Simulation summary

| formula | space group | system | theory | remark | (S²σ/τ)_max at T = 300 K [×10¹⁰ W/(m K² s)] | (S²σ/τ)_max at T = 600 K [×10¹⁰ W/(m K² s)] | (S²σ/τ)_max at T = 900 K [×10¹⁰ W/(m K² s)] |
|---|---|---|---|---|---|---|---|
| AuSnAs | C2, no. 5 | holes | r²SCAN+SOC | The undoped crystal's own electrons and holes change the coefficient by 10 μV/K or more up to 10¹⁹ per cm³ at 300 K, up to 10²⁰ at 600 K and up to 10²⁰ at 900 K, and the second set's often at heavier doping and lower temperature too. Those values, of which some even have their sign reversed, hang on the gap, and on giving electrons and holes the same relaxation time. r2SCAN usually makes a gap too narrow. HSE06 gives these bands a gap of 0.14 eV | 11 | 35 | 63 |